Within transition-state theory on r2SCAN+rVV10, a single Pt adatom at an A step (with a square microfacet) of Au(111) (remark: this method missed its lab check on barriers) is found to have a rate per path of descending the step by a hop (25 °C) of 2.6 s⁻¹, a rate per path of descending the step by a hop (100 °C) of 630 s⁻¹, a rate per path of descending the step by a hop (250 °C) of 330000 s⁻¹ and a rate per path of descending the step by a hop (400 °C) of 1.1e+07 s⁻¹. Within transition-state theory on PBEsol with r2SCAN+rVV10's prefactor, a single Fe adatom at a close-packed step of Ag(100) (remark: the same calculation in r2SCAN+rVV10 missed its lab check on barriers; the adatom is metastable, as it's lower once it enters or rearranges the surface) is found to have a rate per path of descending the step by a hop (25 °C) of 9.7e-05 s⁻¹, a rate per path of descending the step by a hop (100 °C) of 0.22 s⁻¹, a rate per path of descending the step by a hop (250 °C) of 1400 s⁻¹ and a rate per path of descending the step by a hop (400 °C) of 180000 s⁻¹. Within transition-state theory on PBEsol with r2SCAN+rVV10's prefactor, a single Al adatom at an A-type step on Al(111) with 50% Bi in the edge row, at every other site (remark: the same calculation in r2SCAN+rVV10 missed its lab check on barriers; the adatom is metastable, as it's lower once it enters or rearranges the surface; the added element's arrangement is assumed) is found to have a rate per path of descending the step by a hop (25 °C) of 2100 s⁻¹, a rate per path of descending the step by a hop (100 °C) of 190000 s⁻¹, a rate per path of descending the step by a hop (250 °C) of 3.1e+07 s⁻¹ and a rate per path of descending the step by a hop (400 °C) of 5.3e+08 s⁻¹. an isolated Sn atom adsorbed at the B-type ledge of Ti(0001) (triangular microfacet geometry) was studied in transition-state theory on r2SCAN+rVV10 with PBEsol's prefactor (remark: this method missed its lab check on barriers; the adatom is metastable, as it's lower once it enters or rearranges the surface), where its rate per path of descending the step by a hop (25 °C) equals 0.00067 s⁻¹, its rate per path of descending the step by a hop (100 °C) equals 0.75 s⁻¹, its rate per path of descending the step by a hop (250 °C) equals 2200 s⁻¹ and its rate per path of descending the step by a hop (400 °C) equals 190000 s⁻¹. Within transition-state theory on r2SCAN+rVV10, a single adatom of Hf at a step of type A (square microfacet) on Cu(111) (remark: this method missed its lab check on barriers; the adatom is metastable, as it's lower once it enters or rearranges the surface) is found to have a rate per path of descending the step by a hop (25 °C) of 5.4e-06 s⁻¹, a rate per path of descending the step by a hop (100 °C) of 0.018 s⁻¹, a rate per path of descending the step by a hop (250 °C) of 190 s⁻¹ and a rate per path of descending the step by a hop (400 °C) of 32000 s⁻¹. Zn/Zn(0001), single adatom at an A-type step was studied in transition-state theory on PBEsol with r2SCAN+rVV10's prefactor (remark: the same calculation in r2SCAN+rVV10 missed its lab check on barriers; the prefactor is assumed, and may be tenfold off; only a scale, as the barrier is under 3 kT), where its rate per path of descending the step by a hop (25 °C) equals 5.6e+10 s⁻¹, its rate per path of descending the step by a hop (100 °C) equals 9.5e+10 s⁻¹, its rate per path of descending the step by a hop (250 °C) equals 1.7e+11 s⁻¹ and its rate per path of descending the step by a hop (400 °C) equals 2.4e+11 s⁻¹. a single In atom adsorbed at a close-packed step of Ta(110) was studied in transition-state theory on PBEsol (remark: the same calculation in r2SCAN+rVV10 missed its lab check on barriers), where its rate per path of descending the step by a hop (25 °C) equals 480 s⁻¹, its rate per path of descending the step by a hop (100 °C) equals 39000 s⁻¹, its rate per path of descending the step by a hop (250 °C) equals 5.8e+06 s⁻¹ and its rate per path of descending the step by a hop (400 °C) equals 9.3e+07 s⁻¹. an isolated Ti atom adsorbed at the B-type ledge of Co(0001) (triangular microfacet geometry) was studied in transition-state theory on r2SCAN+rVV10 with RPBE's prefactor (remark: this method missed its lab check on barriers; the search for paths was incomplete; the prefactor is assumed, and may be tenfold off), where its rate per path of descending the step by a hop (25 °C) equals 1.5e+06 s⁻¹, its rate per path of descending the step by a hop (100 °C) equals 2.7e+07 s⁻¹, its rate per path of descending the step by a hop (250 °C) equals 7.3e+08 s⁻¹ and its rate per path of descending the step by a hop (400 °C) equals 4.6e+09 s⁻¹.